Formula, Space group, Case, Theory, Remark, Result
InB₂P₂As, No. 156, -, HSE06 hybrid DFT, -, density of states within about 0.4 eV of the Fermi level 0.062 states/eV per atom
In₃AlN₂AsP, No. 1, -, r2SCAN meta-GGA, -, density of states within about 0.4 eV of the Fermi level 0.040 states/eV per atom; energy of mixing from In3AlN2As2 and In3AlN2P2 in the Pm structure 2.608 meV/atom
Li₂TlCl₃ (010) surface, No. 71, 10.2 Å film, r²SCAN+SOC, -, surface energy 0.1 J/m2
Sc₄Ag₂InAl, No. 166, "neutral V_Sc (next to 4 Ag, 1 Al, 3 In and 6 Sc), 32-atom cell", r2SCAN meta-GGA, -, density of states within about 0.4 eV of the Fermi level 0.726 states/eV per atom
PdV2S2Se4, C2/m, "sheet, 2 layers", r²SCAN+SOC, -, density of states within about 0.2 eV of the Fermi level 0.239 states/eV per atom
Ru₃RhAl₄ (110) surface, No. 123, 8.4 Å film, MACE-MPA-0 (machine-learned potential), -, surface energy 2.2 J/m2
Sr₂CaPbSe₄, No. 10, -, DD-r²SCANH, -, theoretical band gap 3.3 eV
Al2PAs, R3m, "neutral Al-on-P antisite (site 2 of 4), 48-atom cell, from the pure elements", SevenNet-0 (machine-learned potential), -, formation energy 2.7 eV
MgBeCd₂Te₄, No. 1, "As_Te (site 1 of 4), 1 in 16", HSE06 hybrid DFT, doubtful: it includes the strain energy of another functional's geometry, substitution energy 2.0 eV
inverse Heusler Mn₂CoGe, No. 216, "Zn_Co, 1 in 8", GGA-PBEsol, doubtful, density of states within about 0.4 eV of the Fermi level 0.791 states/eV per atom; spin polarisation near the Fermi level 59.61 %; net spin moment of the cell 23 μB; largest spin moment on one atom 2.641 μB
LiCu₃MnSe₄, No. 215, "neutral V_Li, 36-atom cell", HISS, -, net spin moment of the cell 11 μB; largest spin moment on one atom 4.117 μB
Co2HfSi2, I4/mmm, "Y substituting for Hf, 1 in 5", GGA-PBEsol, -, density of states within about 0.4 eV of the Fermi level 0.564 states/eV per atom
AgZnAsO₄, No. 82, -, DFT-LDA, doubtful: it relaxed to a cell whose proportions differ from the given one's by over 8%, bulk modulus 42 GPa
pyrite-type SiN₂, -, "Ru_Si, 6.25% Ru", r2SCAN meta-GGA, -, net spin moment of the cell 2 μB
PbSn₄Te₅, No. 12, -, HSE06 hybrid DFT, -, theoretical widest gap near the Fermi level 0.282 eV; theoretical gap between filled and empty levels 0.282 eV
PbBi₂Te₄, No. 12, -, GFN1-xTB (tight binding), -, volume 30 Å³/atom
ordered Rb₀.₅Li₀.₅Br (100) surface, No. 71, 10.7 Å film, vdW-DF3-opt2, -, electron affinity 2.4 eV
BaNi₃, No. 194, -, r2SCAN meta-GGA, -, lattice constant a 4.084 Å; lattice constant c 10.63 Å
Hf3Ti3GeSi2, P-62m, -, GGA-PBEsol, -, bulk modulus 151 GPa
zinc-blende magnesium telluride, -, -, r2SCAN meta-GGA, -, hole mass (harmonic mean over directions) 0.460 m_e; highest zone-centre vibration of the computed cell 284.6 cm⁻¹
Ga2Ti2O7, P21/c, "(010) surface, 14.7 Å film", GAM, -, ionization potential 7.2 eV
Ga₆P₅Sb (010) surface, No. 8, 17.6 Å film, HSE06 hybrid DFT, -, theoretical smallest direct gap 1.351 eV
Al₂S₂Se, No. 109, -, r2SCAN meta-GGA, -, bulk modulus 33 GPa
MnAl₂Si, No. 194, "Sn_Al, 1 in 16", r2SCAN meta-GGA, -, density of states within about 0.4 eV of the Fermi level 0.410 states/eV per atom